DFT results

Calculations on a (112̄0)-oriented film of AlBN₂ (~7 Å thick, indexed on the ordered crystal's axes, outermost Al replaced by Sc) with DFT-PBEsol yield a CBM depth below vacuum of 1.3 eV.
Calculations on a (100)-oriented Sr₂HfZrO₆ surface (space group I4/m) (slab thickness = 5.7 Å) with DFT-PBEsol yield a CBM depth below vacuum of 1.6 eV.
With DFT (LDA), we obtain for a (001)-oriented α-tellurium dioxide surface (space group P4₁2₁2) (slab thickness = 9.3 Å) a CBM depth below vacuum of 3.2 eV.
Calculations on a (110)-oriented chalcopyrite CaGeN₂ surface (slab thickness = 5.7 Å) with PBEsol+D3(BJ) yield a CBM depth below vacuum of 2.6 eV.
Calculations on a (101̄0)-oriented wurtzite zinc(II) oxide surface (space group P6₃mc) (slab thickness = 5.7 Å) with HSE06@PBE yield a CBM depth below vacuum of 4.4 eV. Experiment gives it an electron affinity of 4.6 eV (single crystal, (10-10) face, sputtered and annealed, extrapolated to time zero after annealing, ARUPS).
With DFT-r2SCAN, we obtain for a 2D slab of SnPtS₄ (space group C2/m) (1L) a CBM depth below vacuum of 5.0 eV.
Calculations on a (100)-oriented YSc₂InN₄ surface (space group I4/mmm) (slab thickness = 11.6 Å) with DFT-r2SCAN yield a CBM depth below vacuum of 2.5 eV.
With MS2, we obtain for a (112̄0)-oriented Ga₂AlP₃ surface (space group P3m1) (slab thickness = 7.7 Å) a CBM depth below vacuum of 4.2 eV.
Calculations on a 2D slab of Al₃GaSe₂S₂ with PBE+D3(BJ) (remark: doubtful) yield a CBM depth below vacuum of 3.7 eV.
Calculations on a 2D slab of InTe (indium monotelluride) (space group R3m) (3-layer) with HSE06@PBE (remark: doubtful) yield a CBM depth below vacuum of 3.9 eV.
With DFT-r2SCAN, we obtain for a (101̄0)-oriented SiGe₅C₆ surface (space group P31m) (slab thickness = 14.3 Å) a CBM depth below vacuum of 4.2 eV.
Calculations on the (112̄0) face of Al₂CO (aluminum monoxycarbide) (space group P6̄m2) (slab thickness = 8.7 Å) with HSE06@PBE yield a CBM depth below vacuum of 2.5 eV.
With DFT-PBEsol, we obtain for a (010)-oriented In₃PAsSb surface (space group Imm2) (slab thickness = 4.4 Å) a CBM depth below vacuum of 3.8 eV.
Calculations on a (010)-oriented Mg₅ZnO₆ surface (space group Cmmm) (slab thickness = 19.0 Å) with DFT-PBEsol yield a CBM depth below vacuum of 1.9 eV.
With DFT (LDA), we obtain for a 2D slab of ordered In₀.₅Ga₀.₅Se (space group Pm) (1L) a CBM depth below vacuum of 4.4 eV.
With PBE+D3(BJ), we obtain for a 2D slab of ordered InTe₀.₅Se₀.₅ (space group Cm) (1L) (remark: doubtful) a CBM depth below vacuum of 4.1 eV.
Calculations on the (11-20) surface of GaAlSb2 (space group P3m1) (8.8 Å film) with DFT-PBEsol yield a CBM depth below vacuum of 4.0 eV.
With DFT-PBE, we obtain for a (110)-oriented CsCl-type rubidium bromide surface (slab thickness = 8.6 Å) a CBM depth below vacuum of 1.2 eV.
Calculations on a (112̄0)-oriented CuPt-ordered In₀.₅Al₀.₅P surface (slab thickness = 8.0 Å) with DFT-PBEsol yield a CBM depth below vacuum of 4.2 eV.
Calculations on a (010)-oriented InScAl₂O₆ surface (space group P2₁/c) (slab thickness = 7.7 Å) with DFT-HSE06 yield a CBM depth below vacuum of 3.4 eV.
With DFT-PBEsol, we obtain for a (110)-oriented zincblende Si₀.₅Ge₀.₅ surface (space group F4̄3m) (7.9 Å film with H-terminated surfaces) a CBM depth below vacuum of 3.4 eV.
With DFT-PBEsol, we obtain for a (112̄0)-oriented ordered In₀.₅Ga₀.₅Sb surface (space group P3m1) (slab thickness = 6.8 Å) a CBM depth below vacuum of 4.4 eV.
Calculations on the (110) surface of LiBO2 (space group I-42d) (4.5 Å film) with PBEsol+D3 yield a CBM depth below vacuum of 0.6 eV.
Calculations on the (11-20) surface of MgZnO2 (space group R3m) (4.9 Å film) with DFT-PBE yield a CBM depth below vacuum of 3.4 eV.